Calculated properties

Crystal & Symmetry & System & Method & ΔHf [eV per atom] & measured \\
\hline
InOCl & Pmmn & - & rev-vdW-DF2 & -1.51 & - \\
Be6Cu2Pd & Imma & - & r²SCAN+rVV10 & -0.24 & - \\
Ni3Zr4Ge & Pm & - & PBEsol & -0.54 & - \\
Nb2Se & P4/nmm & - & vdW-DF-cx & -0.55 & - \\
Ta6AuC4Sb & Pmmn & - & r²SCAN & -0.55 & - \\
Zn4MgS5 & I-4m2 & - & r²SCAN & -1.11 & - \\
PaHfO4 & P2/c & - & r²SCAN & -3.76 & - \\
MnNi5O6 & P-3m1 & - & r²SCAN+U & -1.35 & - \\
Rh6Ti2B & Fm-3m & - & r²SCAN & -0.73 & - \\
Al2Nb3C2 & I4/mmm & - & r²SCAN & -0.40 & - \\
ScTiAl4 & F-43m & - & r²SCAN & -0.45 & - \\
Hg2GeSiP4 & I-4 & - & r²SCAN & -0.07 & - \\
V7TaAl6Ga3Zn14CuN32 & P1 & - & r²SCAN & -0.79 & - \\
V12SnMg5O36 & C2/m & no spin & r²SCAN & -2.59 & - \\
Zr8Hf8C12F9 & R3 & - & r²SCAN & -1.91 & - \\
La5BaTe8 & I-4 & - & r²SCAN+rVV10 & -1.91 & - \\
ZnCdHg2S4 & P2 & - & HSEsol & -0.55 & - \\
Nb2In5 & P4/mbm & - & r²SCAN & -0.14 & - \\
W3ZrSr2Ba2O6N6 & C2 & - & r²SCAN+rVV10 & -2.15 & - \\
Zr3Gd10Ca3S24 & P2/m & - & r²SCAN & -2.12 & - \\
La2Be31Si2 & P-6 & - & r²SCAN & -0.01 & - \\
boron oxide & R-3 & - & r²SCAN+rVV10 & -2.52 & B2O3 (phase not stated): formation enthalpy -1273.5 kJ/mol, or -2.6398 eV/atom (298.15 K) \\
Ag4SO4Te & P213 & - & r²SCAN & -0.75 & - \\
Cr2Ti2O7 & P-1 & - & r²SCAN+U & -2.87 & - \\